Compound & System & Method & Remark & Result \\
\hline
inward diffusion of O at the Mo/Si-terminated tetragonal MoSi$_2$(110) surface & most weakly bound O adatom at a coverage of 9.3 atoms/nm² (5 per cell), the rest remaining adsorbed, from its most stable surface site to its most stable subsurface site within 2.15 Å of the surface & r²SCAN+rVV10 on rescaled rev-vdW-DF2 geometries & not checked against measurements; a whole plane shifted sideways, so it may depend on the slab's size; the highest saddle may be that of a move along the surface; the saddle leads to a state with a displaced host atom; the saddle leads to a state with another adatom moved & ZPE-uncorrected overall barrier 1.13 eV \\
CdF$_2$(111) & ligand transfer F* + SiHCl(CH3)2 → Cl* + SiHF(CH3)2, which hands Cl to a top Cd atom (originally bonded to 7 F), lateral cell area of 1.50 nm² & rev-vdW-DF2//r²SCAN+rVV10 & r2SCAN+rVV10 missed its lab check on barriers; a more strongly bound state lies off this path & overall barrier including desorption (largest rise from any state to a later one) 0.31 eV \\